Calculated properties

We ran r²SCAN on RbYHgO₃ in P2₁/m and found that its energy above the ground-state hull is 23 meV/atom, its crystal binding energy relative to isolated atoms is 4.46 eV per atom, its density is 6.03 g/cm^3 and its E_form (SOC) is -2.157 eV per atom.